Calculated properties

4L GaS (stacking sequence AbbA CaaC AccA CbbC, from the bottom), stacking listed bottom to top, anions in uppercase / r2SCAN+rVV10 / interplanar spacing across the van der Waals gap between layers 1 and 2 from the bottom: 3.187 Å / interplanar spacing across the van der Waals gap between layers 2 and 3 from the bottom: 3.204 Å / interplanar spacing across the van der Waals gap between layers 3 and 4 from the bottom: 3.187 Å